First-principles data

compound, case, theory, remark, "electron-impact ionization rate constant (Maxwellian EEDF, Te = 2 eV) [m³/s]", "electron-impact ionization rate constant (Maxwellian EEDF, Te = 3 eV) [m³/s]", "electron-impact ionization rate constant (Maxwellian EEDF, Te = 5 eV) [m³/s]", "electron-impact ionization rate constant (Maxwellian EEDF, Te = 10 eV) [m³/s]"
gaseous Si(OMe)3(OCH2CF3), "name: trimethoxy(2,2,2-trifluoroethoxy)silane", binary-encounter-Bethe (BEB) theory on G0W0 levels//ωB97X-D3(BJ), not checked against measurements, 2.4e-16, 2.6e-15, 2.1e-14, 1.4e-13